Calculated properties

Crystal & Space group & System & Method & Result \\
\hline
B1 Br2 N1 Y2 & - & two-dimensional crystal & PW91 & density of states within about 0.4 eV of the Fermi level 0.297 states/eV per atom \\
Ca1 Cd1 O4 Zn2 & Amm2, no. 38 & - & DFT-PBEsol & formation energy -1.68 eV per atom \\